Within HSE06-D3(BJ)//r2SCAN+rVV10, the ligand transfer F* + Sn(acac)2 → acac* + SnF(acac), which hands acac to the added Zn atom (originally bonded to 5 F) on ZnF2(110) surface with one added formula unit of ZnF2 (1.65 nm² supercell) (remark: r2SCAN+rVV10 missed its lab check on barriers; a higher saddle may lie on the way; a lower path may exist; the saddle covers only a later part of the step; the saddle covers only part of the step) is found to have an activation energy of the reverse reaction, measured from an intermediate of 0.47 eV. Within ωB97M-V//r2SCAN+rVV10, the etch step *InF + F2(g) → *InF-F + F (on 1 As), where F is shared with In (F2 splitting its F-F bond; once the site has reacted with 1 F2) on clean InAs(110) (1.57 nm² supercell) (remark: not checked against measurements; a barrierless path may exist; a higher saddle may lie on the way; a lower path may exist; the saddle covers only a later part of the step; the saddle covers only part of the step) is found to have a barrier height for the reverse reaction of 0.08 eV.